First-principles data

Q: What does r²SCAN ΔSCF on r²SCAN+rVV10 geometries give for a surface Mo atom (bonded to 10 Mo, and to Ti of the adsorbate; level with the adsorbate-free surface's top heavy atom) beside the adsorbed product of the step TiCl3* → TiCl2* + Cl* (earlier: TiCl4 dissociates at its bond to Cl) on adsorbate-free Mo (110) facet (coverage 0.89 per nm²) (remark: its lab check passed, but had no case like this; the product may have lower forms)?
A: The Mo 3d5/2 binding energy (referenced to the Fermi level, calibrated to one measured line) is 227.45 eV, the XPS chemical shift of Mo 3d5/2 from the substrate component is -0.45 eV, the initial-state part of BE(Mo 3d5/2) − BE(substrate Mo 3d5/2) is -0.44 eV and the Mo 3d5/2 XPS shift due to final-state effects, measured from the substrate's own peak is -0.01 eV.

Task: estimate the LAK + Boltzmann transport with a constant mean free path result for tetragonal SrPd2Ge2 (I4/mmm, tetragonal) (r2SCAN structure) (remark: the same calculation in r2SCAN missed its lab check).
Answer: ordinary RH at 295 K (H ∥ a, low-field limit, negative if electron-like) 0.221 ×10⁻¹⁰ m³/C, ordinary Hall resistivity per unit field ρH/B at 295 K for weak B along c (negative for electron-like conduction) 0.806 ×10⁻¹⁰ m³/C and orientation-averaged normal Hall coefficient at 295 K (low field, negative for n-type conduction) 0.416 ×10⁻¹⁰ m³/C

Q: What does r²SCAN+rVV10 give for the reaction Ru(dmpd)2 → C14H21Ru* + H* (by C-H scission; Ru(dmpd)2 = bis(2,4-dimethylpentadienyl)ruthenium) on clean TiSi2(001) with the C54 structure (1.57 nm² cell) (remark: this method missed its lab check on barriers; a higher saddle may lie on the way; crowded by its periodic images; includes a rearrangement of the surface; other bonds change too; the adsorbed molecule has a nearly broken bond; the slab has a lower form)?
A: The energy barrier with respect to the adsorbed state is 1.31 eV.

Task: estimate the r²SCAN ΔSCF on r²SCAN+rVV10 geometries result for an O atom (in C5H13O2Si; bonded to C and Si; one of 2 alike) of the adsorbed product of the step Si-H* + Si(nPr)(OMe)3 → Si-Si(nPr)(OMe)2* + MeOH on H-covered Si(100)-p(2×1) with all dimers doubly occupied (one H per dimer Si) (coverage 0.85 per nm²) (remark: not checked against measurements; the product may have lower forms).
Answer: core-level O 1s binding-energy shift (relative to O bonded to C and Si in gaseous Si(nPr)(OMe)3) -1.14 eV, initial-state part of the O 1s shift (relative to O bonded to C and Si in gaseous Si(nPr)(OMe)3) 0.52 eV and final-state (screening) part of the O 1s shift (relative to O bonded to C and Si in gaseous Si(nPr)(OMe)3) -1.66 eV

Q: What does PBEsol on HSE06 geometries give for a Va_Al center in wurtzite aluminum nitride (P6_3mc, hexagonal) (charge -2, spin 1/2, about Cs symmetry, nucleus: Al with 4 N at 1.80 to 1.93 Å, 3.76 Å from the atom with the most spin, mean of 4 alike) (remark: the isotropic part lacks core polarization)?
A: The a_iso(²⁷Al) is -3.72 MHz and the axial part b of the aluminum-27 hyperfine interaction (A∥ = A_iso + 2b) is 0.23 MHz.

Task: estimate the HISS result for a Ge dangling bond (backed by three O) with added F near the interface of nitrided GeO2 on Ge(001) (5.1 Å into the amorphous GeO2 from interface 1) (remark: one site in one model; the site was built around H, so may be tight; a lower structure may be missing; not checked against measurements).
Answer: binding energy of F relative to a free F atom (positive if bound), charge state 0 before and after binding 5.46 eV, fluorine binding energy referenced to the free atom for a Fermi level in the middle of the germanium band gap (positive when bound) 5.46 eV and F detachment energy to a free atom (electron chemical potential at the Ge conduction band bottom, positive if bound) 5.23 eV

Q: What does LAK on r²SCAN geometries give for a Zn atom (bonded to 4 O; 3.56 Å from the defect) at an O vacancy (charge +2; the missing O was bonded to 1 In and 3 Zn; nearest metals In at 2.1 Å, Zn at 2.3 Å, Zn at 2.7 Å, Zn at 3.1 Å and Zn at 3.2 Å) in amorphous In-Zn oxide (In:Zn = 1:3) (remark: such values missed their lab check; a learned potential made the glass)?
A: The nuclear quadrupole coupling constant C_Q of ⁶⁷Zn is 11.2 MHz.

Q: What does HSE06 ΔSCF give for an In atom (bonded to 6 O at 2.09 to 2.37 Å; 4.6 Å into the amorphous InGaZnO4 from the interface) in a stack of amorphous Al2O3 on amorphous InGaZnO4 (remark: atoms' shifts narrowly missed their lab check; one small model of the interface)?
A: The indium 3d binding energy minus its average over the interior of the amorphous InGaZnO4 layer is 0.24 eV.

Task: estimate the LAK result for TaMo2B2 (P4/mbm) (r2SCAN structure).
Answer: Sharvin conductance per unit area through the (001) plane 0.695 ×10¹⁵ S/m², Sharvin conductance per unit area through the (100) plane 0.723 ×10¹⁵ S/m², Sharvin conductance per unit area through the (110) plane 0.691 ×10¹⁵ S/m², Sharvin conductance per unit area through the (101) plane 0.713 ×10¹⁵ S/m² and Sharvin conductance per unit area through the (111) plane 0.721 ×10¹⁵ S/m²

Task: estimate the ωB97M-V/SMD//B3LYP-D4 with 12 explicit outer waters result for [Hf(C6H4O2)(OH)4]²⁻(aq) (octahedral, singlet, ligand bound by 2 phenolic O; ligand, in any protonation state: catecholate).
Answer: summed IAO partial charge of the outer waters -0.71 e

Q: What does B2GP-PLYP-D3(BJ)//ωB97X-D3(BJ) give for gaseous Ru(C2Me2)(CO)3 (name: (2-butyne)tricarbonylruthenium) (remark: not checked against measurements)?
A: The vertical IP is 8.81 eV, the IE_ad is 7.66 eV, the electron affinity at the fixed neutral geometry is 0.80 eV, the AEA is 1.35 eV and the vertical detachment energy (VDE) of the anion is 1.74 eV.

Q: What does ωB97M-V//ωB97X-D3(BJ) give for the gas-phase dissociation SiH3(NEt2)⁺ → SiH3⁺ + NEt2 (remark: not checked against measurements)?
A: The ΔE_diss(0 K) is 3.90 eV.

Q: What does HSE06-D3(BJ) on r²SCAN+rVV10 geometries give for a bilayer of H-WSTe (Te-W-S from the bottom) on WSe2 in AbA BcB stacking (sites lettered from the bottom, anions in capitals, strained to a common lattice) (remark: not checked against measurements)?
A: The change in electrostatic potential from the bottom vacuum to the top vacuum is -1474.0 mV.

Task: estimate the ωB97M-V/SMD//B3LYP-D4 with no outer waters result for the aqueous conversion of [WO2(C2H3O2)2(OH)2]²⁻ (distorted octahedral, singlet, ligand bound by 2 carboxyl O) to [WO3(C2H3O2)2]²⁻ (octahedral, singlet, ligand bound by 3 carboxyl O) (balanced by liquid water; ligand, in any protonation state: acetate) (remark: not checked against measurements).
Answer: standard Gibbs energy change at 25 °C 0.9 kJ mol⁻¹

Q: What does rev-vdW-DF2 give for inward H diffusion at Cu(100) (1.7 H atoms/nm², from its most stable site up to 2.15 Å deep to that 2.15 to 4.3 Å deep)?
A: The overall activation energy (no ZPE) is 0.23 eV, the change in the energy barrier on including zero-point energy is 0.04 eV and the rate prefactor ν at 300 °C is 7.2e+12 s⁻¹.

Q: What does DFT-r2SCAN give for an O atom (neighbours Zn at 1.93 Å (which has 4 O), Zn at 1.95 Å (4 O), Zn at 1.99 Å (4 O), Zn at 2.03 Å (3 O); 2.96 Å from the defect) at an O vacancy (charge 0; the missing O was bonded to 1 In, 1 Ga and 1 Zn; nearest metals In at 1.1 Å, Zn at 1.8 Å, Ga at 2.9 Å, Zn at 3.1 Å and Zn at 3.3 Å) in amorphous multicomponent oxide with In, Ga and Zn cations in a mole ratio of 1:1:4 (remark: such values missed their lab check; a learned potential made the glass)?
A: The ¹⁷O quadrupole coupling constant (C_Q) is 1.43 MHz and the EFG tensor asymmetry is 0.32.

Task: estimate the r²SCAN on r²SCAN+rVV10 geometries result for the reaction Si-O + H2O → Si-OH + H-O of one molecule with one Si-O bond in amorphous phase of Hf2Si2O5N2 (at one 1.62 Å bond picked for a low transition state and for a low product, with the attacked Si bonded to 3 O and 1 N, and the leaving O to 2 Si at an angle of 132° to the bond) (remark: barely checked against measurements; a learned potential made the glass; other bonds change too; probably about 0.2 eV too low, to judge by coupled cluster on molecules; the search is unsure in glasses with a metal; includes a lasting rearrangement of the glass).
Answer: transition state energy ETS (referenced to the free gas and pristine glass) 0.48 eV

Q: What does ωB97M-V//ωB97X-D3(BJ) give for the gas-phase dissociative ionization e⁻ + SiMe2(OH) → SiMe2⁺ + OH + 2 e⁻ (remark: not checked against measurements)?
A: The reaction threshold energy from thermochemistry at 0 K is 11.92 eV.

Task: estimate the HSE06 ΔSCF on r²SCAN geometries result for an In atom (neighbours O at 2.12, 2.13, 2.14, 2.17, 2.28 and 2.32 Å; nearest metal In at 3.05 Å; 2.68 Å from the defect) at interstitial H (charge +1; as a hydroxyl; nearest metals In at 2.6 Å, Zn at 2.7 Å, In at 2.7 Å, Ga at 2.7 Å and In at 2.8 Å) in amorphous multicomponent oxide with In, Ga and Zn cations in a mole ratio of 3:1:1 (remark: not checked against measurements; a learned potential made the glass; without the cell's charged background, about 0.2 eV higher per unit of positive charge).
Answer: ΔEB(In 3d) with respect to the pristine-film In average 0.27 eV

Task: estimate the LAK on r²SCAN geometries result for a Zn atom (bonded to 4 O; 3.86 Å from the defect) at an O vacancy (charge +2; the missing O was bonded to 3 In and 1 Zn; nearest metals In at 2.4 Å, In at 2.5 Å, Zn at 2.7 Å, In at 2.9 Å and Zn at 3.1 Å) in amorphous In-Ga-Zn oxide (In:Ga:Zn = 5:1:6) (remark: such values missed their lab check; a learned potential made the glass).
Answer: nuclear quadrupole coupling constant C_Q of ⁶⁷Zn -13.2 MHz

Q: What does rev-vdW-DF2 give for the reaction Ru(CH3)Cp(CO)2* + O* → Ru(CH3)(CO)2* + cyclo[CH(O)CHCHCHCH]* on Ru(0001) (remark: this method puts whole depositions too far uphill)?
A: The energy of reaction with all species adsorbed separately is 0.50 eV.

Task: estimate the r²SCAN ΔSCF on r²SCAN+rVV10 geometries result for a C atom (in a molecule with no bond to the surface; bonded to 3 H and C) of intact adsorbed acetic acid on (101)-oriented α-cristobalite SiO2 with surface concentrations of 2.4 × 10¹⁴ OSi(CH3)3/cm² and 2.4 × 10¹⁴ OH/cm² (coverage 0.61 per nm²) (remark: its lab check passed, but had no case like this; one of several forms of this termination; at best metastable, as a reacted form is lower).
Answer: C 1s binding energy (referenced to the vacuum level of the adsorbate-free surface, calibrated to one measured line) 290.59 eV

Q: What does transition-state theory on r²SCAN+rVV10 give for the reaction Si-O + NH3 → Si-NH2 + H-O of one molecule with one Si-O bond in organosilica glass (SiCOH) with Si:CH3 = 3:2 (model composition Si27C18O45H54) (at one 1.61 Å bond picked as typical, with the attacked Si bonded to 4 O, and the leaving O to 2 Si at an angle of 145° to the bond) (remark: not checked against measurements; the glass is a bond-switching model; no tunnelling or back reaction)?
A: The lg A at 25 °C (prefactor A in s⁻¹, incl. ZPVE contribution) is 12.6, the log10 of the reaction rate constant k in s⁻¹ at 400 °C, starting from the molecular precursor state beside the bond is -3.2, the lg r at 400 °C (reaction frequency r per bond in s⁻¹, gas uptake equilibrated at 1 bar) is -6.8, the lg A at 400 °C (prefactor A in s⁻¹, incl. ZPVE contribution) is 11.7, the log10 of the reaction rate constant k in s⁻¹ at 900 °C, starting from the molecular precursor state beside the bond is 2.9 and the lg r at 900 °C (reaction frequency r per bond in s⁻¹, gas uptake equilibrated at 1 bar) is -1.5.

Task: estimate the rev-vdW-DF2 result for the decomposition of SiClF2* into SiF2* and Cl* over Ni/Si-terminated NiSi(010) (lattice constants ordered b < a < c) (remark: not checked against measurements).
Answer: energy of reaction with all species adsorbed separately -0.42 eV